Crystal	Symmetry	Theory	Remark	net spin moment [Bohr magnetons per atom]
Li2 Nb1 O6 Os1	Pc	r2SCAN	-	0.00
Eu1 P1 Se3	P21/c	r2SCAN	-	1.40
Na2CoSiO4 (sodium cobalt orthosilicate)	I-4	r2SCAN+U	-	0.00
Cr1 Li1 O4 Tc1	C2221	r2SCAN+U	-	0.00
H5 Na2 Rh1	Fmm2	r2SCAN	-	0.00
Co7 Fe1	R-3m	r2SCAN	-	1.90
Al3 C4 Zr2	P63/mmc	PBE	-	0.00
N1 Te1 Th1	I4/mmm	r2SCAN+rVV10	-	0.00
shandite-type Ni3Pb2Se2	R-3m	r2SCAN	the magnetic order is undecided	0.04
ZnSeO3·H2O	Cc	r2SCAN+rVV10	-	0.00
Co1 Mg3 O4	R-3m	r2SCAN+U	the magnetic order is undecided	0.38
Cs2LaGaBr6	R-3	r2SCAN	-	0.00
Pt2SnBi3	Pm	r2SCAN+rVV10	-	0.00
Ca2 Fe1 Hg2 O5	R-3m	PBEsol	-	0.00
LiEu3N2	R-3m	r2SCAN	-	3.45
I3 Rb1 Yb1	Pnma	r2SCAN	-	0.00
Mn3 Na1 O6	Cmcm	r2SCAN+rVV10	-	0.00
InGaTe2	Cm	r2SCAN	-	0.00
Gd2 Mg1 Mn1 O6	R-3	r2SCAN+U	-	0.00
RhB (rhodium monoboride)	P63/mmc	r2SCAN	-	0.00
Ba2 O9 Si2 Zn3	R3	r2SCAN	-	0.00
La1 Na1 O12 Sr2 Ti4	P-42m	r2SCANh	-	0.00
O4 Pt1 Zn2	Imma	PBE	-	0.00
BaTe2 (barium ditelluride)	Pa-3	r2SCAN	-	0.00
NiGa2S4	P-3m1	r2SCAN	-	0.29
Mn3W2O12	P-3	PBE	-	0.18
Ca1 H4 Mg1	Cmc21	r2SCAN	-	0.00
Bi2 Ca1 Li4	R-3m	PBE	-	0.00
B1 Ba1 Cu1 S3	Pnma	r2SCAN	-	0.00
Al4 Co1 O8 Zn1	F-43m	r2SCAN+U	-	0.00
Au1 I2 Tl1	I-42m	r2SCAN+rVV10	-	0.00
Cu1 Eu1 F1 Te1	P4/nmm	r2SCAN	-	1.75